{"formula": "coincidence interface of C54 TiSi2(001) with bcc Ta(110)", "case": "matched at 6:15 surface cells, rotated by 10.7°, Ta strained by 1.6% and 0.2%, with a the shortest axis and c the longest", "xc": "r2SCAN", "remark": "an idealized interface", "closest approach of Si and Ta atoms across the interface [Å]": 2.52, "closest approach of Ti and Ta atoms across the interface [Å]": 2.63}